First-principles data

MgHgSeTe in P3m1 was studied in r²SCAN, where its E_f equals -0.71 eV/atom.

GaSnSb in P-3m1 was studied in MS1, where its E_f equals -0.03 eV/atom.

HfIn5 in Cmmm was studied in LDA (remark: doubtful: it includes the strain energy of another functional's geometry), where its E_f equals -0.02 eV/atom.

MgCu2SiSe4 in I-42m was studied in r²SCAN, where its E_f equals -0.64 eV/atom.

Within GGA-PBEsol, Zr2PtH2 in I4/mmm is found to have an E_f of -0.76 eV/atom.

YInI4 in C2/m was studied in r²SCAN+rVV10, where its E_f equals -1.48 eV/atom.

Within r²SCAN, Tl7InS4 in P3m1 is found to have an E_f of -0.44 eV/atom.

Within MACE-MPA-0 (machine-learned potential), Ba2CdGa2O6 in C2/m is found to have an E_f of -2.06 eV/atom.

La3SnN in Imm2 was studied in r²SCAN, where its E_f equals -1.03 eV/atom.

Within r²SCAN, Cd6S2SeTe3 in P3m1 is found to have an E_f of -0.64 eV/atom.

Within r²SCAN, FeGaSi in F-43m (remark: doubtful: a missing or small moment may come from starting with too little spin, or none) is found to have an E_f of 0.14 eV/atom.

Within GGA-PBEsol, K3NaN4I2 in Cm is found to have an E_f of -0.66 eV/atom.

Within GGA-PBEsol, Cs4Zn4AsP3 in Imm2 is found to have an E_f of -0.41 eV/atom.

Zr2PbAsTe2 in P-4m2 was studied in HSE06+D3(BJ), where its E_f equals -0.88 eV/atom.

Within rev-vdW-DF2, Al5As3Sb2 in R3m (remark: doubtful: it includes the strain energy of another functional's geometry) is found to have an E_f of -0.33 eV/atom.

Within optB88-vdW, Hg4TeSe3 in P-43m is found to have an E_f of -0.22 eV/atom.

Pd3S2 in R32 was studied in MACE-MPA-0 (machine-learned potential), where its E_f equals -0.17 eV/atom.

Within r²SCAN, CsLiHgSe2 in I-4m2 is found to have an E_f of -1.06 eV/atom.

CoIrSb2Te2 in P21 was studied in r²SCAN, where its E_f equals -0.30 eV/atom.

Pt4AuCu in P4/mmm was studied in r²SCAN, where its E_f equals -0.03 eV/atom.

ScTiN2 in R-3m was studied in GGA-PBEsol, where its E_f equals -2.01 eV/atom.

Within GGA-PBEsol, La2Co4AsP3 in Amm2 is found to have an E_f of -1.01 eV/atom.

Within PET-OMat-S (machine-learned potential), NaBiS2 in Pm is found to have an E_f of -0.68 eV/atom.

Within SCAN, TaZr3C2N2 in P-6m2 (remark: doubtful: it includes the strain energy of another functional's geometry) is found to have an E_f of -1.34 eV/atom.

Within HSE, MnVF6 in R-3 (remark: doubtful: it relaxed to a cell whose proportions differ from the given one's by over 8%) is found to have an E_f of -3.08 eV/atom.

Within r²SCAN, CsYMgSe3 in Cmcm is found to have an E_f of -1.85 eV/atom.

Within r²SCAN+rVV10+SOC, Sn4AsSbBr2 in P2/m is found to have an E_f of -0.31 eV/atom.

LaLuCu2O2Te2 in P4mm was studied in r²SCAN, where its E_f equals -1.99 eV/atom.

CdAu2Sn in Fm-3m was studied in HSE, where its E_f equals -0.04 eV/atom.

Within GGA-PBEsol, Mn3HgS2Te2 in P3m1 (remark: not the ground state) is found to have an E_f of -0.09 eV/atom.

Ru2RhAg in Pmmm was studied in GGA-PBEsol, where its E_f equals 0.40 eV/atom.

V5Pb in Cmmm was studied in r²SCAN, where its E_f equals 0.12 eV/atom.